With DFT (PBEsol), we obtain for Cu incorporated on the Hf sublattice (CuHf) in OII-HfO₂ (25% Cu doping) a calculated widest band gap in the vicinity of the Fermi level of 3.195 eV and a calculated energy gap between occupied and unoccupied states of 0.000 eV. Measurements on undoped HfO2 (phase not stated) find a band gap of 5.6 eV.

Calculations on hexagonal Gd₂O₃ in P3̄m1 with B1WC yield a calculated widest band gap in the vicinity of the Fermi level of 5.104 eV, a calculated energy gap between occupied and unoccupied states of 5.104 eV and a largest local spin magnetic moment μ_spin of 6.829 μ_B. In experiments on Gd2O3 (Ia-3), the band gap is 5.3 eV (approximate).

Calculations on Br incorporated on the Te sublattice (BrTe) in CdZn₂S₂Te in Imm2 (1 out of 5) with AM05 yield a calculated widest band gap in the vicinity of the Fermi level of 0.821 eV and a calculated energy gap between occupied and unoccupied states of 0.000 eV.

With DD-RSH-CAM, we obtain for P incorporated on the N sublattice (PN) (next to 1 Mg, 2 Sc and 1 Sn) in MgScSnN₃ in Cc (1 out of 24) a calculated widest band gap in the vicinity of the Fermi level of 3.316 eV and a calculated energy gap between occupied and unoccupied states of 3.316 eV.

With hybrid DFT (HSE06), we obtain for a two-dimensional (2D) nanosheet of TiZrTaSe₆ a calculated widest band gap in the vicinity of the Fermi level of 0.281 eV and a calculated energy gap between occupied and unoccupied states of 0.000 eV.

Calculations on Cd₃Hg₄STe₆ in Cm with hybrid DFT (HSE06) yield a calculated widest band gap in the vicinity of the Fermi level of 0.560 eV and a calculated energy gap between occupied and unoccupied states of 0.560 eV.

Calculations on InAl₃P₃As in Cm with hybrid DFT (HSE06) yield a calculated widest band gap in the vicinity of the Fermi level of 2.170 eV and a calculated energy gap between occupied and unoccupied states of 2.170 eV.

Calculations on a neutral Rb-on-Cs antisite in CsRbK2Cl4 in P2/m (32-atom cell) with HISS yield a calculated widest band gap in the vicinity of the Fermi level of 6.891 eV and a calculated energy gap between occupied and unoccupied states of 6.891 eV.

Calculations on MgCd₃Hg₂Te₆ in P3m1 with DSH yield a calculated widest band gap in the vicinity of the Fermi level of 1.124 eV and a calculated energy gap between occupied and unoccupied states of 1.124 eV.

Calculations on CaZnO2 in Pnma with EV93 yield a calculated widest band gap in the vicinity of the Fermi level of 2.487 eV and a calculated energy gap between occupied and unoccupied states of 2.487 eV.

Calculations on a two-dimensional (2D) nanosheet of Bi₂SSe₂ with HISS yield a calculated widest band gap in the vicinity of the Fermi level of 1.773 eV and a calculated energy gap between occupied and unoccupied states of 1.773 eV.

Calculations on Ag incorporated on the Hg sublattice (AgHg) (next to 2 Se and 2 Te) in Cd₂Hg₂Se₃Te in P1 (1 out of 8) with hybrid DFT (HSE06) yield a calculated widest band gap in the vicinity of the Fermi level of 0.326 eV and a calculated energy gap between occupied and unoccupied states of 0.000 eV.

Calculations on Cd incorporated on the In sublattice (CdIn) in InGaSSe in P2/m (1 out of 8) with hybrid DFT (HSE06) yield a calculated widest band gap in the vicinity of the Fermi level of 1.356 eV and a calculated energy gap between occupied and unoccupied states of 0.000 eV.

With DD-r2SCANH, we obtain for Y incorporated on the La sublattice (YLa) in NaCaLaF₆ in P3 (1 out of 6) a calculated widest band gap in the vicinity of the Fermi level of 12.82 eV and a calculated energy gap between occupied and unoccupied states of 12.82 eV.

With hybrid DFT (HSE06), we obtain for Ag3AsSe4 in Pmn21 a calculated widest band gap in the vicinity of the Fermi level of 0.822 eV and a calculated energy gap between occupied and unoccupied states of 0.767 eV.

Calculations on MoOCl₃ in C2 with HISS (remark: doubtful) yield a calculated widest band gap in the vicinity of the Fermi level of 2.452 eV.